DFT results

GaHf2In4 (No. 127), (100)-oriented surface, film thickness 5.0 Å
functional: r²SCAN
density of states within about 0.2 eV of the Fermi level: 0.638 states/eV per atom

LiAcSbH (P3m1), neutral Sb vacancy, 32-atom cell, from the pure elements
functional: r²SCAN
defect formation energy: 4.12 eV

CaLa2Pd2 (No. 127), neutral interstitial Ca, vs. pure elements, 30 atoms/cell
functional: HSE06
remark: doubtful: it includes the strain energy of another functional's geometry
defect formation energy: 2.72 eV

Co2Ni3Pd3 (No. 8), neutral antisite Ni on the Pd sublattice (next to 4 Co, 5 Ni and 3 Pd), vs. pure elements, 24 atoms/cell
functional: SOGGA
remark: doubtful: it includes the strain energy of another functional's geometry
defect formation energy: 0.19 eV